formula	symmetry	theory	min. optical phonon freq. at Γ (imag. as negative) [1/cm]	average κL at room temperature [W m⁻¹ K⁻¹]	isotropic average of the lattice thermal conductivity tensor at room temperature in the absence of isotopic disorder [W m⁻¹ K⁻¹]
In2Ga3AlP6	Pmm2	PET-MAD-S 1.6 (machine-learned potential)	58.49	28.69	29.19